Simulation summary

Pt3In5 (space group R-3m) by r2SCAN → mass density 11.54 g cm⁻³, signed distance to the hull of all other phases (positive above) 34 meV atom⁻¹, E_coh 4.21 eV per atom, electronic density of states at the Fermi level N(EF) 0.36 per eV per atom
Ti4Pt2N3 (space group P-3m1, trigonal) by PBEsol → mass density 10.16 g cm⁻³, signed distance to the hull of all other phases (positive above) 76 meV atom⁻¹, electronic density of states at the Fermi level N(EF) 0.48 per eV per atom
AlSiCN (space group Pmn21) by r2SCAN → mass density 3.24 g cm⁻³, E_coh 6.10 eV per atom
TaWN2 (space group C2/m) by r2SCAN → mass density 14.01 g cm⁻³, signed distance to the hull of all other phases (positive above) 73 meV atom⁻¹, E_coh 7.23 eV per atom, electronic density of states at the Fermi level N(EF) 0.28 per eV per atom
TbPtSn (space group P-62m) by PBEsol → mass density 12.35 g cm⁻³, electronic density of states at the Fermi level N(EF) 0.30 per eV per atom
In2SeS2 (space group Cm, monoclinic) by r2SCAN → mass density 4.87 g cm⁻³, signed distance to the hull of all other phases (positive above) 34 meV atom⁻¹, E_coh 3.35 eV per atom
KFe12Sn3Sb3 (space group P-62m) by r2SCAN → mass density 6.90 g cm⁻³, signed distance to the hull of all other phases (positive above) 129 meV atom⁻¹, E_coh 3.86 eV per atom, electronic density of states at the Fermi level N(EF) 0.42 per eV per atom
Zr2Cr2GeO12 (space group Pbcn, orthorhombic) by r2SCAN → mass density 3.20 g cm⁻³, signed distance to the hull of all other phases (positive above) 35 meV atom⁻¹, E_coh 5.74 eV per atom
Sn6HgIr5 (space group P-3m1, trigonal) by r2SCAN → mass density 12.66 g cm⁻³, signed distance to the hull of all other phases (positive above) 70 meV atom⁻¹, E_coh 4.81 eV per atom, electronic density of states at the Fermi level N(EF) 0.42 per eV per atom
Y3Ge5Br (space group I-4m2) by r²SCAN+rVV10 → mass density 5.99 g cm⁻³, signed distance to the hull of all other phases (positive above) 42 meV atom⁻¹, E_coh 4.78 eV per atom, electronic density of states at the Fermi level N(EF) 0.33 per eV per atom
SnNbTiHfB5 (space group P-6m2, hexagonal) by r2SCAN → mass density 8.07 g cm⁻³, E_coh 6.58 eV per atom, electronic density of states at the Fermi level N(EF) 0.219 per eV per atom
pilsenite (Bi4Te3) (space group R-3m) by r²SCAN+rVV10 → mass density 8.35 g cm⁻³, signed distance to the hull of all other phases (positive above) -8 meV atom⁻¹, E_coh 2.73 eV per atom, electronic density of states at the Fermi level N(EF) 0.02 per eV per atom [measured: density = 8.45 g/cm³ (pilsenite)]